Simulation summary

The initial uptake of HfCl4 after the inhibitor N,N-dimethylaniline (100 Pa; a full layer wherever it stays) on clean W(110) vs. amorphous SiO2 with 4.1 OH/nm² (at 10 Pa precursor) was studied in transition-state theory on r2SCAN+rVV10 (no better than guessing on published processes) (remark: this method missed its lab check on sticking probabilities; first steps on ideal surfaces, not a film's selectivity; one patch of a glass that a learned potential made; the limits are for a further step that takes 1 s or no time; the slab has a lower form; this approach missed its lab check on selectivity; uptake on W(110) may be too low), where its lower limit of log10 of the uptake rate on W(110) over that on SiO2 (150 °C) equals -7.2, its lower limit of log10 of the uptake rate on W(110) over that on SiO2 (250 °C) equals -9.2, its lower limit of log10 of the uptake rate on W(110) over that on SiO2 (350 °C) equals -10.6, its upper limit of log10 of the uptake rate on W(110) over that on SiO2 (150 °C) equals 0.0, its upper limit of log10 of the uptake rate on W(110) over that on SiO2 (250 °C) equals 0.0 and its upper limit of log10 of the uptake rate on W(110) over that on SiO2 (350 °C) equals 0.0.